ilmenite-type MnSnO$_{3}$; PBEsol+U; computed lowest direct bandgap: 1.210 eV
TaNbP2 [P-6m2]; PET-MAD-S 1.6 (machine-learned potential); Hill-averaged shear modulus G$_{H}$: 114.2 GPa; VRH Young's modulus: 279.8 GPa; C11: 261.3 GPa; C12: 93.04 GPa; C13: 121.9 GPa; C33: 362.4 GPa